## Ni3PtN(1 0 0) surface (Pm-3m, no. 221)
r2SCAN results
remark: on the NiPt side of (100), O next to Ni, H to Pt
r2SCAN E_act for H2O_ads dissociation: 0.71 eV
E_TS(H2O dissociation, r²SCAN): -0.2 eV

## Ta6Au2C3(0001) surface (R-3m, no. 166)
r2SCAN results
remark: on (0001), next to Au
r2SCAN E_act for H2O_ads dissociation: 1.70 eV
dissociative adsorption barrier of gas-phase H2O (r2SCAN): 1.45 eV
adsorption energy ΔE_ads of H2O dissociated into neighboring fragments, calculated with r2SCAN: 1.09 eV
E_TS(H2O dissociation, r²SCAN): 1.45 eV

## half-Heusler MgCuSb(1 1 0) surface
r2SCAN results
remark: on (110), O next to Mg, H to Sb
r2SCAN E_act for H2O_ads dissociation: 0.66 eV
E_TS(H2O dissociation, r²SCAN): -0.24 eV

## WIr (P4/mmm), (101) surface
r2SCAN results
remark: on (101), O next to W, H to Ir and W
r2SCAN E_act for H2O_ads dissociation: 0.45 eV
adsorption energy ΔE_ads of H2O dissociated into neighboring fragments, calculated with r2SCAN: -1.47 eV
E_TS(H2O dissociation, r²SCAN): -0.27 eV